1. W-Co-Ni-Pt compound W₄Co₈NiPt₃ (space group #139): PBEsol density of states within about 0.4 eV of the Fermi energy 0.984 states/eV per atom, ΔE_mix vs. P4/mmm WCo₂Pt and P4/mmm WCo₂Ni 2.372 meV per atom
2. Mg₅S₄Se (space group #139), (100) face, 3.7 Å film: HISS calculated VBM–CBM gap 3.1 eV